Calculated properties

GGA-PBE run on Fe3Al, (110)-oriented film, about 8 Å thick, with Ru for the outermost Fe finished: average DOS within approximately ±0.2 eV of the Fermi level = 1.050 states/eV per atom, spin polarisation in the vicinity of the Fermi level = -11.65 %, largest local magnetic moment (spin contribution) = 2.335 μ_B
r²SCAN run on AlPS4 in I-4, neutral Al-on-P antisite, 30-atom cell, from the pure elements finished: energy of formation = 0.48 eV